crystal	space group	case	functional	remark	result
non-crystalline In-Ga oxide of metal composition In:Ga = 2:1	-	Ga atom (bonded to 4 O; 3.12 Å from the defect) at an O vacancy holding one H (charge -1; as H on metal; the missing O was bonded to 2 In and 1 Ga; nearest metals Ga at 1.6 Å, In at 1.9 Å, In at 2.4 Å, In at 3.1 Å and Ga at 3.1 Å)	r2SCAN	not checked against measurements; a learned potential made the glass; metals trap two of the electrons, and in HSE06 such forms are almost never as stable as charge +1; without the cell's charged background, about 0.2 eV higher per unit of positive charge; with the core hole its sign may differ	initial-state Ga 1s core-level shift (CLS) from the mean Ga binding energy in the defect-free film 0.34 eV; initial-state Ga 1s core-level binding energy shift relative to the same atom in the defect-free structure -0.05 eV
sapphire (Al2O3)	-	Si_Al–Y_Al center, charge 0, spin 1/2, about C3 symmetry, nucleus: Al with 6 O at 1.77 to 2.11 Å, 2.91 Å from the atom with the most spin, mean of 3 alike	HSE06	this charge is never the stable one; the isotropic part lacks core polarization	isotropic hyperfine parameter a for ²⁷Al -3.88 MHz; ²⁷Al anisotropic hyperfine constant b (A∥ = a + 2b) 0.56 MHz
amorphous Ga-Zn oxide (Ga:Zn = 1:1)	-	O atom (bonded to 1 Ga and 3 Zn at 1.85 to 2.04 Å), defect-free, quenched sample 6	HSE06 on r²SCAN geometries	such values missed their lab check; a learned potential made the glass	C_Q (e²qQ/h) of ¹⁷O -1.94 MHz
β-Si3N4(0001) with 6.0 NH2 and 6.0 NH per nm²	-	band of the C-H stretch of CH3 bonded to N (one mode per cell) at the reacting site after the step N-Hf(NH2)(NEtMe)2* + NH3 → N-Hf(NH2)2(NEtMe)* + HNEtMe (earlier: Hf(NEtMe)4 binds at N-H and loses NEtMe as HNEtMe, then NH3 replaces the grafted group's NEtMe with NH2, releasing HNEtMe), 1.5 nm² cell	rev-vdW-DF2	such values missed their lab check in r2SCAN+rVV10; the product may have lower forms	harmonic vibrational wavenumber ν̃ 2868 cm^-1
tetragonal (P42/nmc) ZrO2 with Al on 3.12% of the cation sites and V on 3.12% of the cation sites	-	stress-free, one quasi-random Zr30AlVO64 cell	r²SCAN+rVV10	this method missed its lab check	average low-frequency dielectric constant at constant strain 44.2; lowest principal static κ at fixed strain 19.7; middle principal static relative permittivity at fixed strain 55.1; largest principal static ε_r at constant strain 57.7
amorphous In-Ga-Zn oxide (In:Ga:Zn = 2:1:3)	-	In atom (bonded to 6 O; 3.78 Å from the defect) at an O vacancy (charge 0; the missing O was bonded to 1 Ga and 3 Zn; nearest metals Ga at 1.6 Å, Zn at 1.7 Å, Zn at 1.9 Å, Zn at 2.4 Å and Zn at 3.4 Å)	r2SCAN	not checked against measurements; a learned potential made the glass; with the core hole its sign may differ	initial-state In 1s core-level shift (CLS) from the mean In binding energy in the defect-free film -0.23 eV; initial-state In 1s core-level binding energy shift relative to the same atom in the defect-free structure 0.01 eV
4H-SiC	-	Mg_Si–Sc_Si center, 4H polytype, charge -1, spin 1, on the hexagonal site of Si and the quasi-cubic site of Si, about C1 symmetry, nucleus: Si with 4 C at 1.81 to 1.89 Å, 1.81 Å from the atom with the most spin	r²SCAN on HSE06 geometries	the ground state is unsure; the isotropic part lacks core polarization	A_iso(²⁹Si) 12.8 MHz; ²⁹Si anisotropic HFCC A_aniso (A∥ = A_iso + 2A_aniso) 0.25 MHz
AuAl2	Fm-3m	free-standing 1.1 nm thick (100) film, 7 atomic layers, both faces Al-terminated, 300 K, current along [011]	r2SCAN	not checked against measurements	G_ball/W 9.85 G₀/nm; ballistic electrical conductance divided by cross-section area 0.693 ×10¹⁵ S/m²; ballistic conductance per unit area relative to bulk 0.973; CRTA conductivity divided by the bulk value at identical τ 0.854
amorphous-phase HfAl2O5	-	reaction Hf-O + NH3 → Hf-NH2 + H-O of one molecule with one Hf-O bond, one typical site: 2.07 Å bond, attacked Hf with 7 O neighbors, leaving O with 1 Al and 2 Hf neighbors, angles to the bond 109° and 114°	rev-vdW-DF2 on r²SCAN+rVV10 geometries	the same calculation in r2SCAN+rVV10 missed its lab check on reaction energies; a learned potential made the glass; other bonds change too; the search is unsure in glasses with a metal; the molecule splits at another bond first; the attacked bond doesn't fully break	energy of the product minus that of the free molecule plus the empty glass 2.14 eV
WC	P-6m2	WC-type structure, under a constant hydrostatic pressure of 4 GPa, in tension along [0001], other stresses relaxed, stress and strain counted from the hydrostatic state	r2SCAN	-	lowest normal-mode frequency of a small supercell at tensile strain ε = 10% (centre-of-mass translations omitted, negative for an unstable mode) 3.19 THz; lowest normal-mode frequency of a small supercell at tensile strain ε = 12.5% (centre-of-mass translations omitted, negative for an unstable mode) 3.02 THz
Rh(hfac)(CO)2* → Rh(CF3C(O)CC(CF3)O)(CO)2* + H* on Rh(111) + 11.4 Al/nm²	-	1.57 nm² cell, hfac: hexafluoroacetylacetonate	r²SCAN+rVV10//rev-vdW-DF2	the same calculation in rev-vdW-DF2 missed its lab check on clean surfaces' barriers; the layer has a lower arrangement that the search missed; the surface itself rearranges; the layer rearranges into a higher form than its reference, and a lower one may exist; the search may have missed a lower arrangement of the layer; the slab's lower magnetic state isn't used	E_a,app (from the gas-phase reactant) -3.78 eV
hexagonal Os	#194	Nb diffusion via vacancies, on the Os sublattice, in a pair with one Os vacancy	PBEsol on r²SCAN geometries	the same calculation in r2SCAN missed its lab check on differences between solutes	diffusion activation energy at the equilibrium vacancy concentration 6.53 eV; activation energy of diffusion at a fixed vacancy concentration 3.05 eV
loss of one O atom from adsorbed N2O to the Mo(110) surface, leaving N2* and O*, at a CH2CHCHCH2 precoverage of 1.8 per nm²	-	slab area 1.12 × 10⁻¹⁴ cm² per cell	rev-vdW-DF2	this method missed its lab check on clean surfaces' barriers; the layer has a lower arrangement that the search missed; the layer rearranges into a higher form than its reference, and a lower one may exist; no saddle, as the path falls straight to the products; the top lies below the separated reactants or products	peak energy of the proposed pathway relative to the adsorbed products at infinite separation 3.28 eV; E_max(proposed path) − E(gas-phase reactant) -2.94 eV
one O2 molecule on free-standing monolayer h-BN with a four-atom hole (one N and its three neighbours) whose 6 rim atoms each carry one H	-	at the transition state for passing through	r²SCAN+rVV10	-	pore widening, taken as the average in-plane shift of the nearest atoms away from the guest 0.10 Å; largest sheet-atom displacement 0.35 Å; ΔE_def of the membrane 0.20 eV; total magnetization 2 Bohr magnetons
Ga2O3 with an amorphous structure	-	Ga atom (bonded to 4 O; 3.70 Å from the defect) at an O vacancy holding one H (charge +1; as H on metal; the missing O was bonded to 3 Ga; nearest metals Ga at 1.9 Å, Ga at 2.0 Å, Ga at 2.4 Å, Ga at 2.8 Å and Ga at 3.6 Å)	LAK on r²SCAN geometries	such values missed their lab check; a learned potential made the glass	⁷¹Ga quadrupole coupling constant (C_Q) -16.2 MHz
CuAu-I ordered InGaAs2	#115	Te_As–V_In center, In and Ga in alternate (001) planes (the real alloy is mostly random), charge -2, atom: As with 2 Ga at 2.45 to 2.46 Å and 1 In at 2.61 Å, 2.2 Å from the defect	PBEsol ΔSCF on r²SCAN geometries	such values missed their lab check; one k-point can split like atoms by about 0.3 eV	As 3d core-level shift relative to the perfect crystal -0.83 eV